Calculated properties

Formula & Case & Method & Remark & Lower bound on log10(r_uptake on Ru(0001) / r_uptake on HfO2) at 150 °C & Lower bound on log10(r_uptake on Ru(0001) / r_uptake on HfO2) at 250 °C & Lower bound on log10(r_uptake on Ru(0001) / r_uptake on HfO2) at 350 °C & Maximum log10 ratio of uptake rates, Ru(0001) over HfO2, at 150 °C (upper bound) & Maximum log10 ratio of uptake rates, Ru(0001) over HfO2, at 250 °C (upper bound) & Maximum log10 ratio of uptake rates, Ru(0001) over HfO2, at 350 °C (upper bound) \\
\hline
bare Ru(0001) versus amorphous HfO2 with 6.7 OH per nm² & initial uptake of tricarbonyl(trimethylenemethane)ruthenium after the inhibitor butanal (100 Pa; a full layer wherever it stays), precursor at 10 Pa & transition-state theory on r2SCAN+rVV10 (no better than guessing on published processes) & this method missed its lab check on sticking probabilities; first steps on ideal surfaces, not a film's selectivity; one patch of a glass that a learned potential made; the limits are for a further step that takes 1 s or no time; this approach missed its lab check on selectivity; uptake on HfO2 is rough; uptake on Ru(0001) may be too high & -0.9 & -0.7 & -0.5 & 0.8 & 2.2 & 1.7 \\